Simulation summary

Calculations on CsHoZnTe3 (space group Cmcm) with r2SCANh yield an enthalpy of formation of -1.36 eV atom⁻¹.

Calculations on chalcopyrite CuGaTe2 (space group I-42d, #122) with vdW-DF2 yield a lattice constant a of 6.309 angstrom and a lattice constant c of 12.610 angstrom. Measurements on it find a = 6.013, c = 11.92 Å (chalcopyrite).